Simulation summary

When K2O2 (potassium peroxide) (Immm) is calculated with derived from G0W0 with the Bethe-Salpeter equation (from r2SCAN), the computed mismatch between the optical gap and 3.9 eV is 0.58 eV.
When NaORb (P4/nmm) is calculated with derived from G0W0 with the Bethe-Salpeter equation (from r2SCAN), the computed mismatch between the optical gap and 3.9 eV is 0.31 eV.
We ran derived from G0W0 with the Bethe-Salpeter equation (from r2SCAN) on KLiZnS2 (I-4m2) and found that its computed mismatch between the optical gap and 3.9 eV is 0.27 eV.
When ClH2KS (Pmma) is calculated with derived from G0W0 with the Bethe-Salpeter equation (from r2SCAN), the computed mismatch between the optical gap and 3.9 eV is 1.82 eV.
When AsK2O6V (P1) is calculated with derived from G0W0 with the Bethe-Salpeter equation (from r2SCAN), the computed mismatch between the optical gap and 3.9 eV is 0.64 eV.
When Ba4Cl2Se3 (R-3m) is calculated with derived from G0W0 with the Bethe-Salpeter equation (from r2SCAN), the computed mismatch between the optical gap and 3.9 eV is 0.25 eV.